{"compound": "Hf-V-Al-In compound HfV2AlIn3", "space_group": "Fmm2, No. 42", "method": "LAK", "remark": "doubtful: it includes the strain energy of another functional's geometry", "ΔH_mix relative to HfV2In4 (I4/mmm) and HfV2Al4 (I4/mmm) [meV per atom]": 29.76}
{"compound": "Hf-V-Al-In compound HfV2Al3In", "space_group": "Fmm2, No. 42", "method": "DFT (LDA)", "remark": "doubtful: it includes the strain energy of another functional's geometry", "ΔH_mix relative to HfV2In4 (I4/mmm) and HfV2Al4 (I4/mmm) [meV per atom]": 16.30}